Simulation summary

intermetallic La2Pd3PtAl2 (P3m1) by DFT-r2SCAN => ħω_p 4.51 eV, rms band velocity at the Fermi level 5.73 ×10⁵ m/s, ρ·λ 14.7 ×10⁻¹⁶ Ω m², smallest principal plasma frequency 3.53 eV, ħω_p (max) 4.93 eV, product of resistivity and electron mean free path along the most favourable axis 12.9 ×10⁻¹⁶ Ω m²
strontium hexaluminate (P6_3mc) by DFT-r2SCAN => bulk elastic modulus 206 GPa